First-principles data

With r2SCAN+rVV10, we obtain for tetragonal Ni6CuAl (P4/mmm) a magnetic moment of 0.36 Bohr magnetons per atom.

With r2SCAN+D4, we obtain for trigonal GeSiTe3(0001) surface (P-31m) a WF of 5.08 eV.

With r2SCAN+rVV10, we obtain for Tl6SnBr8 (Fm-3m) a mean atomic volume of 38.0 Å^3/atom.

Calculations on a neutral O vacancy in monoclinic ordered In0.5Ga1.5O3 (Cm) (under oxygen-rich conditions) with HSE06 yield a formation enthalpy of 4.04 eV.